DFT results

At the r2SCAN+rVV10 level, CaC18 in P-62m shows an imaginary part of the interband dielectric function at 0.5 eV of 11, an imaginary part of the interband dielectric function at 0.75 eV of 9.2, an imaginary part of the interband dielectric function at 1 eV of 15, an imaginary part of the interband dielectric function at 1.25 eV of 2.5, an imaginary part of the interband dielectric function at 1.5 eV of 2.2 and an imaginary part of the interband dielectric function at 2 eV of 1.9.
At the DFT (r2SCAN) level, Fe4TaTi in P-3m1 shows a volume of 13.4 Å³/atom.